Simulation summary

FeNi5 in Cmmm, (010) surface, 20.8 Å film
functional: HSEsol
remark: doubtful: it includes the strain energy of another functional's geometry
specific surface energy: 2.34 J/m2

GaIrO6Sr in #149, (11-20)-oriented surface, thickness t = 10.3 Å
functional: GGA-PBEsol
ionization potential (IP): 5.85 eV

K2Sn3Te5 in C2/m, (100) surface, 6.8 Å film
functional: BEEF-vdW
ionization potential (IP): 3.87 eV

AgGaInLa in #216, (110)-oriented surface, thickness t = 5.0 Å
functional: HSE12+SOC
remark: doubtful: the gap is so narrow that the bands may be crossed or inverted
calculated band gap E_g: 0.09 eV

Se3SiY4 in #139, (100)-oriented surface, thickness t = 11.4 Å
functional: GGA-PBEsol
remark: doubtful
work function Φ: 3.00 eV

Fe2NiTe2 in #72, 2D slab, 2-layer
functional: r2SCAN+D3(BJ)
calculated band gap E_g: 0.00 eV

AlCuMg2 in #99
functional: AM05
density of states within about 0.4 eV of the Fermi energy: 0.350 states/eV per atom

MoNiTi4 in #123
functional: HSE06
calculated band gap E_g: 0.00 eV